DFT results

formula, space group, case, functional, result, experimental value
Ta10Ge5Si, F222, -, r2SCAN, lattice constant a 9.344 angstrom; lattice constant b 9.344 angstrom; c lattice constant 12.02 angstrom, -
Co3NiSi2, "Pmn2_1, orthorhombic", "palladium substituting for cobalt (PdCo) (site 2 of 3), 1/12 substitution", r2SCAN, lattice constant a 3.721 angstrom; lattice constant b 4.936 angstrom; c lattice constant 7.027 angstrom; average distance from the dopant site to its 13 nearest neighbors 2.578 angstrom; relative change in volume per atom 2.324 %, -
Pb3SSe2, "P-1, triclinic", -, r2SCAN, lattice constant a 4.323 angstrom; lattice constant b 7.479 angstrom; c lattice constant 11.43 angstrom, -
2H-ScCuO2, "P6_3/mmc, hexagonal", "iron substituting for scandium (FeSc), 1/8 substitution", HSE06, lattice constant a 3.201 angstrom; c lattice constant 11.37 angstrom; average distance from the dopant site to its 6 nearest neighbors 2.061 angstrom; relative change in volume per atom -1.283 %, -
Ag12GaSn3, "P4/mmm, tetragonal", -, r2SCAN, lattice constant a 4.186 angstrom; c lattice constant 16.75 angstrom, -
stannite-type Cu2ZnGeTe4, -, "silicon substituting for tellurium (SiTe), 1/16 substitution", r2SCAN, lattice constant a 5.967 angstrom; c lattice constant 11.99 angstrom; average distance from the dopant site to its 4 nearest neighbors 2.360 angstrom; relative change in volume per atom -1.973 %, -
SrO3, "Aea2, orthorhombic", -, HSE06, lattice constant a 6.076 angstrom; lattice constant b 6.412 angstrom; c lattice constant 5.951 angstrom; crystal density 3.885 g cm⁻³; avg. NN distance rNN 1.709 angstrom; mean Sr–neighbor distance (12 nearest neighbors) 2.813 angstrom, -
NiZrGeAs, "P4/nmm, tetragonal", -, r2SCAN, lattice constant a 3.731 angstrom; c lattice constant 9.251 angstrom; crystal density 7.672 g cm⁻³; avg. NN distance rNN 2.546 angstrom; shortest nearest-neighbor distance 2.371 angstrom, -
LN-type ZnTiO3, -, "tin substituting for titanium (SnTi), 1/8 substitution", HSE06, lattice constant a 5.105 angstrom; c lattice constant 13.77 angstrom; average distance from the dopant site to its 3 nearest neighbors 2.012 angstrom; relative change in volume per atom 1.248 %, -
Mg6PtGa2, "P-62m, hexagonal", -, r2SCAN, lattice constant a 7.702 angstrom; c lattice constant 3.360 angstrom; crystal density 4.622 g cm⁻³; avg. NN distance rNN 2.781 angstrom; shortest nearest-neighbor distance 2.649 angstrom, -
InSO3H, P-1, -, r2SCAN, lattice constant a 3.775 angstrom; lattice constant b 6.434 angstrom; c lattice constant 6.446 angstrom; crystal density 4.280 g cm⁻³; avg. NN distance rNN 1.639 angstrom; mean In–neighbor distance (6 nearest neighbors) 2.103 angstrom, -
Ga7NP2As4, "P1, triclinic", "selenium substituting for arsenic (SeAs) (site 4 of 4), 1/8 substitution", r2SCAN, lattice constant a 3.888 angstrom; lattice constant b 6.670 angstrom; c lattice constant 11.51 angstrom; average distance from the dopant site to its 4 nearest neighbors 2.556 angstrom; relative change in volume per atom 1.212 %, -
cubic BaSi2, -, "lanthanum substituting for barium (LaBa), 1/8 substitution", r2SCAN, lattice constant a 6.701 angstrom; average distance from the dopant site to its 8 nearest neighbors 3.294 angstrom; relative change in volume per atom -1.587 %, -
ordered Cd0.75Zn0.25S0.5Te0.5, "Pm, monoclinic", -, r2SCAN, lattice constant a 6.100 angstrom; lattice constant b 4.320 angstrom; c lattice constant 8.605 angstrom, -
CoCuAl, "F-43m, cubic", "zinc substituting for copper (ZnCu), 1/8 substitution", PBEsol, lattice constant a 5.480 angstrom; average distance from the dopant site to its 8 nearest neighbors 2.407 angstrom; relative change in volume per atom 0.852 %, -
BaZnO2, "Pna2_1, orthorhombic", -, HSE06, lattice constant a 6.367 angstrom; lattice constant b 7.379 angstrom; c lattice constant 5.859 angstrom; crystal density 5.664 g cm⁻³; avg. NN distance rNN 2.111 angstrom; shortest nearest-neighbor distance 1.975 angstrom, -
Ni6SiS2, "I4mm, tetragonal", -, r2SCAN, lattice constant a 3.483 angstrom; c lattice constant 17.71 angstrom, -
Ca2Ru3O8, "P1, triclinic", "vanadium substituting for ruthenium (site 2 of 3), 1/6 substitution", r2SCAN, lattice constant a 4.986 angstrom; lattice constant b 6.049 angstrom; c lattice constant 6.355 angstrom; average distance from the dopant site to its 6 nearest neighbors 1.945 angstrom; relative change in volume per atom -1.488 %, -
LiV3O8, "P2_1/m, monoclinic", -, r2SCAN, lattice constant a 6.687 angstrom; lattice constant b 3.547 angstrom; c lattice constant 11.74 angstrom, -
YSc3Al2N6, "Cm, monoclinic", -, r2SCAN, lattice constant a 16.25 angstrom; lattice constant b 3.132 angstrom; c lattice constant 5.459 angstrom; lattice parameter β (conventional cell) 108.8 °, -
ZrTa4Nb3N8, P3m1, -, r2SCAN, lattice constant a 2.980 angstrom; c lattice constant 22.41 angstrom, -
RbAuBr4, "P2_1/c, monoclinic", -, HSE06, lattice constant a 7.642 angstrom; lattice constant b 6.347 angstrom; c lattice constant 10.85 angstrom; crystal density 4.511 g cm⁻³; avg. NN distance rNN 2.642 angstrom; lattice parameter β (conventional cell) 122.6 °, RbAuBr4 (phase not stated): density = 4.92 g/cm³ (pycnometry)
chalcopyrite CdGeAs2, "I-42d, tetragonal", "manganese substituting for cadmium (MnCd), 1/8 substitution", r2SCAN, lattice constant a 5.972 angstrom; c lattice constant 11.26 angstrom; average distance from the dopant site to its 4 nearest neighbors 2.557 angstrom; relative change in volume per atom -0.826 %, -
Ba2BiNbO6, "I4/m, tetragonal", -, r2SCAN, lattice constant a 6.028 angstrom; c lattice constant 8.673 angstrom, -